{"formula": "orthorhombic K₂LiCdCl₅", "sg": "Cmc2₁", "xc": "r²SCAN+rVV10", "rms vibrational amplitude of Cd in the a direction at 298 K [angstrom]": 0.124, "root-mean-square displacement of cadmium atoms along b at 298 K [angstrom]": 0.141, "rms displacement of Cd along c at 298 K [angstrom]": 0.157, "rms vibrational amplitude of Cl in the a direction at 298 K [angstrom]": 0.143, "root-mean-square displacement of chlorine atoms along b at 298 K [angstrom]": 0.148, "rms displacement of Cl along c at 298 K [angstrom]": 0.161}